Simulation summary

compound; symmetry; case; theory; strain-induced change in total energy [meV per atom]; axial stress under uniaxial loading (tensile positive) [GPa]
Pt3NiAl4; R3; +3% uniaxial strain along [11-20], other dimensions held; PET-OMat-S (machine-learned potential); 10.55; 7.577